Crystal; Space group; Theory; net magnetization [Bohr magnetons per atom]
hexagonal CaAuAs; P6_3/mmc; r2SCAN+rVV10; 0.0